Simulation summary

Task: estimate the r2SCAN meta-GGA result for monoclinic MgCu₂SiSe₂S₂ (C2).
Answer: magnetic moment per atom 0.0 Bohr magnetons per atom